DFT results

The (11-20) surface plane of SrAuP in P-6m2 (6.4 Å film) was studied in DFT-HSE06 (remark: doubtful: it includes the strain energy of another functional's geometry), where its surface energy equals 0.85 J/m².

The (100) surface of Pt2Al in Pnma (5.4 Å film) was studied in PET-OMat-S (machine-learned potential), where its surface energy equals 1.68 J/m².

The (110) surface of TaCuZn2 in P4/mmm (7.9 Å film) was studied in MACE-MPA-0 (machine-learned potential), where its surface energy equals 1.55 J/m².

The (100) surface plane of LaBi3 in I4/mmm (9.4 Å film) was studied in DFT-HSE06 (remark: doubtful: it includes the strain energy of another functional's geometry), where its surface energy equals 0.58 J/m².

Within optB88-vdW, the (100) surface plane of Pd2Cu2Sn in C2/m (12.6 Å film) (remark: doubtful: it includes the strain energy of another functional's geometry) is found to have a surface energy of 1.05 J/m².

The (110) surface of Pt5Pd3 in P4/mmm (5.9 Å film) was studied in EAM (force field), where its surface energy equals 2.05 J/m².

Within DFT-PBEsol, the (100) surface plane of La2AgCu in Pmn21 (9.4 Å film) is found to have a surface energy of 1.01 J/m².

Within PBEsol+SOC, the (110) surface plane of ScVFe2 in P4/mmm (6.2 Å film) (remark: doubtful: it includes the strain energy of another functional's geometry) is found to have a surface energy of 2.41 J/m².

The (001) surface of LaAl3O6 in C2/c (5.4 Å film) was studied in HISS (remark: doubtful: it includes the strain energy of another functional's geometry), where its surface energy equals 1.31 J/m².

Within DFT-PBEsol, the (10-10) surface plane of RuIr3 in P63/mmc (9.4 Å film) is found to have a surface energy of 2.97 J/m².

The (100) surface plane of Zr5Ni2 in C2/c (7.6 Å film) was studied in WC (remark: doubtful: it includes the strain energy of another functional's geometry), where its surface energy equals 1.97 J/m².

Within SevenNet-0 (machine-learned potential), the (110) surface plane of Hf2VC3 in I4/mmm (6.7 Å film) is found to have a surface energy of 1.45 J/m².

The (110) surface plane of SnGe2Se2Te in Cmc21 (17.1 Å film) was studied in DFT-PBEsol, where its surface energy equals 0.15 J/m².

Within DFT-HSE06, the (100) surface plane of HfZr2N in Cmc21 (6.4 Å film) (remark: doubtful: it includes the strain energy of another functional's geometry) is found to have a surface energy of 2.22 J/m².

Within PET-MAD-S 1.6 (machine-learned potential), the (010) surface of La2IrPd in P21/m (8.7 Å film) is found to have a surface energy of 1.09 J/m².

Within DFT-r2SCAN, the (110) surface plane of ZrCuGa in F-43m (10.5 Å film) is found to have a surface energy of 2.09 J/m².